Simulation summary

formula, system, method, remark, result
a-SiO2 (4.1 OH/nm²), "reaction O-H* + MoOCl4 → O-MoOCl3* + HCl at a full inhibitor layer of (dimethylamino)trimethylsilane (bound by SiMe3(NMe2) + H* → SiC3H9* + C2H7N; 2.8 per nm²), 1.45 nm² supercell, gas pressure 10 Pa", transition-state theory on rev-vdW-DF2//r2SCAN+rVV10, not checked against measurements; one patch of a glass that a learned potential made; the slab has a lower form; with estimated vibrations, "log₁₀ of the net reaction rate per surface site (s⁻¹) at 250 °C, side reactions ignored -19.3; log₁₀ of the net reaction rate per surface site (s⁻¹) at 400 °C, side reactions ignored -15.2; log₁₀ of the net reaction rate per surface site (s⁻¹) at 550 °C, side reactions ignored -12.6"
a-Si3N4 surface bearing 4.3 NH2 groups and 4.3 NH groups per nm², "reaction [C11H19O2]* + MoCl5 → Cl* + [C11H19O2]MoCl4 at a full inhibitor layer of 2,2,6,6-tetramethyl-3,5-heptanedione (enol) (bound by Hthd + NH2* → C11H19O2* + NH3; 1.7 per nm²), 1.16 nm² supercell, gas pressure 10 Pa", transition-state theory on rev-vdW-DF2//r2SCAN+rVV10, "not checked against measurements; a structure isn't fully relaxed; from a constrained structure, not a true saddle; its edge-sharing tetrahedra may be unusually reactive; its electronic state is in doubt; one patch of a glass that a learned potential made; the final products' energy is unknown; the slab has a lower form; with estimated vibrations", "log₁₀ of the net reaction rate per surface site (s⁻¹) at 250 °C, side reactions ignored -46.3; log₁₀ of the net reaction rate per surface site (s⁻¹) at 400 °C, side reactions ignored -36.4; log₁₀ of the net reaction rate per surface site (s⁻¹) at 550 °C, side reactions ignored -30.1"
clean ruthenium (0001) surface, "reaction Hf(OtBu)4 → C16H35HfO4* + H* (by C-H scission; Hf(OtBu)4 = tetrakis(tert-butoxo)hafnium) at a full inhibitor layer of acetylacetone (enol) (bound by Hacac → C5H7O2* + ½ H2; 2.5 per nm²), less one molecule per cell,, 1.57 nm² supercell, gas pressure 10 Pa", transition-state theory on r2SCAN+rVV10, not checked against measurements; assumes that the H is carried off; with estimated vibrations, "log₁₀ of the net reaction rate per surface site (s⁻¹) at 150 °C, side reactions ignored -0.6; log₁₀ of the net reaction rate per surface site (s⁻¹) at 250 °C, side reactions ignored -1.6; log₁₀ of the net reaction rate per surface site (s⁻¹) at 350 °C, side reactions ignored -2.2"
clean tungsten (110) surface, "reaction Hf(NO3)4 → HfN4O12* (with its ring open) at a full inhibitor layer of acetylacetone (enol) (bound by Hacac → C5H7O2* + ½ H2; 2.7 per nm²), 1.48 nm² supercell, gas pressure 10 Pa", transition-state theory on r2SCAN+rVV10, not checked against measurements; an upper limit; other bonds change too; with estimated vibrations, "log₁₀ of the net reaction rate per surface site (s⁻¹) at 150 °C, side reactions ignored 4.1; log₁₀ of the net reaction rate per surface site (s⁻¹) at 250 °C, side reactions ignored 4.0; log₁₀ of the net reaction rate per surface site (s⁻¹) at 350 °C, side reactions ignored 4.0"
a-Al2O3 (7.2 OH/nm²), "reaction [C4H9O3P]H* + MoCl5 → [C4H9O3P]MoCl4* + HCl at a full inhibitor layer of butylphosphonic acid (bound by BuPO3H2 + OH* → PC4H10O3* + H2O; 5.4 per nm²), 1.11 nm² supercell, gas pressure 10 Pa", transition-state theory on r2SCAN+rVV10, "not checked against measurements; a chelated product may be lower; from a constrained structure, not a true saddle; one patch of a glass that a learned potential made; the reference layer relaxed to a lower form; the slab has a lower form; the true top may be higher; with estimated vibrations", "log₁₀ of the net reaction rate per surface site (s⁻¹) at 250 °C, side reactions ignored -13.7; log₁₀ of the net reaction rate per surface site (s⁻¹) at 400 °C, side reactions ignored -11.2; log₁₀ of the net reaction rate per surface site (s⁻¹) at 550 °C, side reactions ignored -9.6"